SrLaTcN4 (space group P21/c)
functional: the RPA on the volume (on PBEsol's orbitals)
V_0 (RPA): 15.74 Å³/atom

FeAmO3 (space group Pnma)
functional: r2SCAN+U
magnetic moment per atom: 1.20 μ_B/atom